r2SCAN with HSE06 band edges gives AlN (10-10) contacted by YGa6 (remark: this method failed its lab check) an electron barrier of 2.62 eV and a hole barrier of 2.99 eV.

HSE06 + spin-orbit coupling predicts that Zn0.8125Cd0.1875S0.125Te0.875/Zn0.125Cd0.875Se on Zn0.125Cd0.875Se(001) has an electron barrier from the first layer into the second of -1.039 eV, a hole barrier from the first layer into the second of 0.755 eV, a theoretical first layer's gap of 1.734 eV and a theoretical second layer's gap of 1.450 eV.

r2SCAN+rVV10 gives orthorhombic ThS2 (001)/orthorhombic RuGa2 (010) a work of separation of 1.46 J/m², a shortest distance across of 2.35 Å and an interface dipole of -1.15 eV.

r2SCAN+rVV10 gives Bi (0001) on a Ta-terminated TaB2 (0001) substrate a work of separation of 1.70 J/m², a work of adhesion (at most twice the metal's surface energy) of 0.62 J/m², a contact angle of 0 degrees and a spacing of 2.46 Å.

r2SCAN+rVV10 predicts that rhombohedral BaTiO3 (11-20)/tetragonal SnO2 (100) has a work of separation of 1.50 J/m², a shortest distance across of 2.01 Å and an interface dipole of -1.79 eV.

dielectric-dependent PBE0 predicts that amorphous Mg0.7Al0.3O0.99N0.11 on 4H-SiC (remark: a learned potential made the glass) has a theoretical insulator gap of 5.168 eV.

r2SCAN gives Si (110) contacted by YSi, with Al segregation an interface energy of 0.92 J/m².

r2SCAN+rVV10 gives a bilayer with HfS2 on top of In2Se3-oct a binding energy of 13.42 meV/Å², a spacing of 3.358 Å and an interface dipole of 0.028 eV.

r2SCAN+rVV10 predicts that cubic Fe (100)/rock-salt ErAs (100) has a work of separation of 2.30 J/m², a shortest distance across of 2.64 Å and a contact potential of -0.28 eV.

r2SCAN predicts that AlP (110) contacted by Tm has an interface energy of -1.20 J/m².

r2SCAN gives an amorphous HfSiO4 gate dielectric on monolayer MoS2 (remark: a learned potential made the glass; this method failed its lab check) an insulator density of 5.170 g/cm³ and an insulator's optical permittivity of 2.932.

r2SCAN predicts that amorphous Hf0.7Lu0.3O1.85 on Si (remark: a learned potential made the glass; this method failed its lab check) has an insulator density of 9.115 g/cm³ and an insulator's optical permittivity of 4.019.

r2SCAN+rVV10 with HSE06 band edges predicts that P6/mmm Li3N(10-10) on P31c Si3N4(10-10) has a valence offset (film less substrate) of 1.90 eV and a conduction offset (film less substrate) of -2.23 eV.

r2SCAN+rVV10 gives Pmn21 Cu2CdSiS4(110) on P-3m1 Pd3P2S8(0001) a work of separation of 0.10 J/m², a shortest distance across of 2.98 Å and an interface dipole of 0.15 eV.

r2SCAN predicts that Ru3Bi deposited on amorphous HfO2 (remark: a learned potential made the glass) has a work function of the parted electrode of 4.067 eV and a unrelaxed work of separation of 0.204 J/m².

r2SCAN gives largely disordered AlZn deposited on amorphous ZrO2 (remark: a learned potential made the glass) a work function of the parted electrode of 4.196 eV and a unrelaxed work of separation of 2.234 J/m².

r2SCAN predicts that AlGaN2 (10-10) contacted by YC2 has an interface energy of 0.92 J/m².

r2SCAN predicts that P replacing As at the interface between Al0.5Ga0.5As and the GaAs(001) substrate (1.56×10¹⁴ per cm²) has an energy relative to the main interface site (in place of As, in the interior of GaAs) of 0.06 eV, an energy relative to the main interface site (in place of As, in the seventh atomic layer of GaAs) of 0.06 eV, an energy relative to the main interface site (in place of As, in the third atomic layer of GaAs) of 0.06 eV, an energy relative to the main interface site (in place of As, in the first atomic layer of GaAs) of 0.03 eV, an energy relative to the main interface site (in place of As, in the second atomic layer of Al0.5Ga0.5As) of 0.00 eV and an energy relative to the main interface site (in place of As, in the interior of Al0.5Ga0.5As) of 0.00 eV.

r2SCAN gives Sc incorporated on Al or Ga sites at the Al0.25Ga0.75As/GaAs(001) heterojunction interface (1.56×10¹⁴ per cm²) an energy relative to the main interface site (in place of Ga, in the interior of GaAs) of 0.06 eV, an energy relative to the main interface site (in place of Ga, in the seventh atomic layer of GaAs) of 0.06 eV, an energy relative to the main interface site (in place of Ga, in the third atomic layer of GaAs) of 0.06 eV, an energy relative to the main interface site (in place of Ga, in the first atomic layer of GaAs) of 0.03 eV, an energy relative to the main interface site (in place of Al, in the second atomic layer of Al0.25Ga0.75As) of 0.07 eV and an energy relative to the main interface site (in place of Ga, in the second atomic layer of Al0.25Ga0.75As) of 0.00 eV.

r2SCAN+rVV10 with HSE06 band edges gives cubic Cs2TeCl6 (110) covered by cubic CdSe (110) a valence offset (film less substrate) of 1.44 eV and a conduction offset (film less substrate) of -0.36 eV.

r2SCAN with HSE06 band edges gives CdZnTe2 (110) contacted by Sc3CoC4 (remark: this method failed its lab check) an electron barrier of 0.03 eV and a hole barrier of 1.45 eV.

r2SCAN gives amorphous SiO2/predominantly crystalline HfO2 with an oxide layer of 50% tin and 50% tungsten at 10.9×10¹⁴ cations/cm² (remark: a learned potential made the glass; this method failed its lab check) a threshold shift of -0.424 V, an added thickness of 5.338 Å and an energy per cation from its crystalline oxide of 0.583 eV.

r2SCAN+rVV10 with HSE06 band edges predicts that Pnma PtSi(101) on Pnma BiF3(101) (remark: this method failed a lab check: a barrier's change between two metals on one substrate) has a hole barrier of 3.86 eV.

r2SCAN+rVV10 predicts that rhombohedral Sb2Te3 (0001)/cubic SrS (100) has a work of separation of 0.32 J/m², a shortest distance across of 3.53 Å and an interface dipole of 0.36 eV.